reaction N$_2$H$_4$* → NH$_2$NH* + H* on Ru(0001) precovered with 1.3 hfac per nm², 1.59 nm² cell, hfac: hexafluoroacetylacetonate by RPBE//rev-vdW-DF2 (remark: any barrier to entering the layer is left out) -> saddle-point energy with respect to the gaseous reactant -0.18 eV
step Al(N(CH$_3$)$_2$)3* ⟶ Al(N(CH$_3$)$_2$)2* + N(CH$_3$)$_2$* over Al/Sc-terminated Al$_3$Sc(111) bearing 5.4 × 10¹⁴ I atoms cm⁻², 2.03 nm² of surface per periodic cell by rev-vdW-DF2 (remark: this method missed its lab check on clean surfaces' barriers; any barrier to entering the layer is left out) -> saddle-point energy with respect to the gaseous reactant 0.20 eV
dissociation of adsorbed CH$_3$OH into adsorbed CH$_3$O and H on PF$_3$-precovered Ir(111) (2.9 PF$_3$ per nm²), 1.03 nm² of surface per periodic cell by rev-vdW-DF2 (remark: this method missed its lab check on clean surfaces' barriers; any barrier to entering the layer is left out) -> saddle-point energy with respect to the gaseous reactant 0.05 eV
dissociation of adsorbed CH$_3$CH$_2$I into adsorbed C$_2$H$_5$ and I on CH$_2$CHCH$_2$-precovered Mo(110) (2.7 CH$_2$CHCH$_2$ per nm²), 1.12 nm² of surface per periodic cell by RPBE//rev-vdW-DF2 (remark: any barrier to entering the layer is left out) -> saddle-point energy with respect to the gaseous reactant 0.23 eV
reaction Rh(C2H4)2(Cp)* → Rh(cyclo[CCHCHCHCH])(C2H4)2* + H* on Rh(211) precovered with 7.9 NH per nm², 1.78 nm² of surface per periodic cell by RPBE//rev-vdW-DF2 -> saddle-point energy with respect to the gaseous reactant 1.78 eV
reaction Co(acac)2* → Co(CH3C(O)CHC(CH2)O)(acac)* + H* on Co/Si-terminated CoSi(100) precovered with 3.8 I per nm², 1.56 nm² cell, acac: acetylacetonate by RPBE//rev-vdW-DF2 (remark: the barrier may be too high, as the path starts above the reactants' lowest state; the search may have missed a lower arrangement of the layer) -> saddle-point energy with respect to the gaseous reactant 2.96 eV, difference in gas-referenced transition-state energy between the covered and clean surfaces (covered − clean) 2.33 eV
elementary step HCl* → Cl* + H* on the Si-terminated NiSi$_2$(111) surface bearing 5.2 pre-adsorbed Cl per nm², 1.15 nm² of surface per periodic cell by RPBE//rev-vdW-DF2 (remark: any barrier to entering the layer is left out) -> saddle-point energy with respect to the gaseous reactant 0.51 eV
the reaction Ti(N(CH3)2)3(Cp)* → Ti(N(CH3)2)3* + (Cp)* on Si/Ti-terminated C54-TiSi2(131) (axes a < b < c) by r2SCAN+rVV10//rev-vdW-DF2 (remark: the same calculation in rev-vdW-DF2 missed its lab check) -> saddle-point energy with respect to the gaseous reactant -1.95 eV